Calculated properties

At the HSE06 hybrid DFT level, CsYO2 in P63/mmc, hexagonal shows a theoretical energy gap of 4.22 eV.
According to HSE06 hybrid DFT, SbAsP2Se6 in P1, triclinic has a theoretical energy gap of 1.09 eV.
According to GW (G₀W₀@r²SCAN), LiSr2ReO6 in I4/m has a theoretical energy gap of 3.81 eV.
According to HSE06 hybrid DFT, Na2PdTe2 in Cmc21, orthorhombic has a theoretical energy gap of 1.11 eV.
At the HSE06 hybrid DFT level, Nb3SeCl7 in P3m1, trigonal shows a theoretical energy gap of 1.66 eV.
At the HSE06 hybrid DFT level, ZnBe2N2 in P42/nmc, tetragonal shows a theoretical energy gap of 4.22 eV.
At the r2SCAN meta-GGA level, CaOs4Al8 in I4/mmm, tetragonal shows a theoretical energy gap of 0.00 eV.
According to r2SCAN meta-GGA, Cs2Ga2GeAs4 in Ibam, orthorhombic has a theoretical energy gap of 1.11 eV.
According to r²SCAN+rVV10, KAuS2 in P4/mbm has a theoretical energy gap of 1.20 eV.
According to HSEsol, RbYSe2 in R-3m has a theoretical energy gap of 2.67 eV.
According to HSE06+D3, Pt6S5Br2 in Amm2, orthorhombic has a theoretical energy gap of 1.80 eV.
According to r2SCAN meta-GGA, HfNiBe in Cmcm has a theoretical energy gap of 0.00 eV.
At the DD-r²SCANH with spin-orbit coupling level, Rb2Cd2O3 in P21/c, monoclinic shows a theoretical energy gap of 2.79 eV.
According to HSE06 hybrid DFT, PtGeI6 in R-3 has a theoretical energy gap of 0.68 eV.
At the r2SCAN meta-GGA level, LiMo3Se3 in P63/m, hexagonal shows a theoretical energy gap of 0.00 eV.
According to r²SCAN+U, CoSnF8 in C2, monoclinic has a theoretical energy gap of 1.50 eV.
At the HSE06 hybrid DFT level, LiZrNF2 in P3m1 shows a theoretical energy gap of 4.50 eV.
According to DD-r²SCANH with spin-orbit coupling, Sr2(HSO4)2(SO4) in C2/c, monoclinic has a theoretical energy gap of 10.34 eV.
According to HSE06 hybrid DFT, Mg4ZnO5 in I4/m has a theoretical energy gap of 5.21 eV.
According to r²SCAN+U, RbCr2Cl6 in I-4 has a theoretical energy gap of 0.14 eV.
At the DFT (PBE) level, KMgCoH6 in C2/m, monoclinic shows a theoretical energy gap of 2.14 eV.
At the HSEsol level, KAgS in P63/mmc shows a theoretical energy gap of 1.29 eV.
According to DFT (PBE), Ba2ZnP2 in Ibam, orthorhombic has a theoretical energy gap of 0.74 eV.
According to HSE06 with spin-orbit coupling, KTlTe2 in I4/mcm, tetragonal has a theoretical energy gap of 0.58 eV.